DFT results

(11$\bar{2}$0) Y$_{3}$Sb$_{2}$S surface (P$\bar{3}$m1), 12.5 Å thick layer | hybrid DFT (HSE06) | work function: 3.5 eV
KCdCO3F (P-6c2), Ba substituting for K, 1 in 6 | SCAN+rVV10 (remark: doubtful: it includes the strain energy of another functional's geometry) | substitution energy: -1.1 eV
Pb$_{7}$S$_{3}$Se$_{4}$ (C2/m), V$_\text{Pb}^{×}$ defect (next to 2 S and 4 Se), 28-atom supercell, referenced to the pure elements | hybrid DFT (HSE06) (remark: doubtful: it includes the strain energy of another functional's geometry) | defect formation energy: 2.7 eV
Ni8InSn2 (Immm), (001) surface, 10.9 Å film | DFT (LDA) | density of states within about 0.2 eV of the Fermi level: 1.009 states/eV per atom